Compound & Space group & Theory & Result \\
\hline
Eu4Be3Ge3F2 & R3m & r2SCAN & density ρ 6.42 g/cc; decomposition energy ΔE_d (compound minus competing phases) 23 meV/atom; cohesive energy E_c 4.21 eV/atom; density of states at the Fermi level 0.56 per eV per atom \\
CaMgSn & Pnma & PBE & density ρ 3.71 g/cc; decomposition energy ΔE_d (compound minus competing phases) -103 meV/atom; cohesive energy E_c 2.75 eV/atom; density of states at the Fermi level 0.12 per eV per atom \\
Zr2Pt3Ga2 & P6_3/mmc & PBE & atomic volume 17.6 Å³/atom \\
BaCdSn & P63/mmc & the RPA on formation and cohesion (on PBEsol's orbitals) & cohesive energy in the random-phase approximation 2.55 eV/atom \\